First-principles data

r²SCAN+rVV10 predicts that a surface Zn atom (bonded to 3 O, and to C of the adsorbate; 1.0 Å below the adsorbate-free surface's top heavy atom) beside reacted GaEt3 (split into C4H10Ga (on O) and C2H5 (on Zn)) on hydroxylated wurtzite ZnO(0001) (5.6 bridging OH/nm²) (0.92 nm⁻² coverage) (remark: the slab has an unscreened polarization field; other products may be lower) has a shortest bond length Zn-O of 1.98 Å, a longest bond length Zn-O of 2.14 Å and a bond length Zn-C (to the adsorbate) of 2.00 Å.